formula & symmetry & theory & remark & ε$_s$ & experimental value \\
\hline
Ga5Al2N7 & Imm2 & PBEsol & - & 9.9 & - \\
alpha-lithium metagallate & - & PBEsol & - & 16.0 & LiGaO2 (Pna21): static permittivity = 8.5 (for longitudinal-wave transducer element) \\
monoclinic C$_3$GaGe$_2$NSi & Pm & PBEsol & - & 11.1 & - \\
AgZn2BO4 & I-42m & PBEsol & doubtful & 10.9 & - \\
Cs2Ga2As2O & C2/m & PBEsol & doubtful & 12.8 & - \\
rhombohedral Ag$_3$As$_2$Rb$_3$ & R-3m & PBEsol & doubtful & 12.8 & - \\
GaGeO3 & P-31m & PBEsol & - & 10.0 & - \\
monoclinic ClCsO$_3$U & P2$_1$/m & PBEsol & - & 10.3 & - \\
hexagonal lutetium oxyselenide (Lu$_2$O$_2$Se) & P6$_3$/mmc & PBEsol & - & 13.5 & - \\
BaCuAsS4 & I-4 & r²SCAN+D3(BJ)-ATM & - & 10.7 & - \\
monoclinic Al$_7$AsGaP$_7$ & Cm & r²SCAN+D3(BJ) & - & 9.8 & - \\
ScIn2GaO6 & R3 & PBEsol & - & 15.5 & - \\
trigonal CdMg$_2$S$_6$Zn$_3$ & P31m & PBEsol & - & 8.4 & - \\
Sc5As3Se3 & Pmm2 & PBEsol & doubtful & 11.0 & - \\
cubic Ca$_4$Po$_3$Te & Pm-3m & GAM & - & 17.9 & - \\
hexagonal lithium iodide & - & PBEsol & - & 5.0 & LiI (Fm-3m): static permittivity = 16.85 \\
monoclinic Ba$_2$CaS$_4$Sr & P2/m & PBEsol & - & 13.8 & - \\
tetragonal CaCl$_4$Zn & I4$_1$/a & PBEsol & - & 9.7 & - \\
Ag₂CuTaTe₄ & P4̄2m & PBEsol & - & 8.7 & - \\
vacancy-ordered double perovskite cesium hexabromostannate(IV) & - & PBEsol & doubtful & 6.8 & - \\
LiMgH3 & R-3 & PBEsol & - & 10.3 & - \\
LaSc2AlO6 & R3 & PBEsol & - & 22.8 & - \\
Cs2PdTeSe & Pmc21 & PBEsol & - & 10.9 & - \\
trigonal Ag$_2$S$_2$Sr & P-3m1 & PBEsol & doubtful & 15.1 & - \\
orthorhombic AsMgPSi & I2$_1$2$_1$2$_1$ & PBEsol & doubtful & 12.0 & - \\
monoclinic B$_2$Li$_2$S$_3$Se & C2 & PBEsol & - & 8.3 & - \\
rock-salt calcium monoselenide & Fm-3m & PBEsol & - & 12.0 & static permittivity = 7.8 \\
thorium brannerite (ThTi$_2$O$_6$) & - & PBEsol & - & 30.9 & - \\
Cs4Na2Li2Te3Se & Fmm2 & PBEsol & - & 10.5 & - \\
tetragonal scandium orthotantalate (ScTaO$_4$) & I4$_1$/a & PBEsol & - & 66.3 & - \\
rhombohedral AlGa$_3$Mg$_2$O$_8$ & R-3m & SG4 & - & 9.8 & - \\
cubic Ba$_3$F$_8$Ra & Pm-3m & r²SCAN+D3(BJ) & - & 7.6 & - \\